First-principles data

According to r²SCAN, of the electrons alone, at long wavelengths, indium disilicate [No. 14] has a birefringence of 0.061 and a n of 1.802.
At the r²SCAN level, the (211) surface of Fe6AlB2 [Immm] shows an E_surf of 2.32 J/m^2.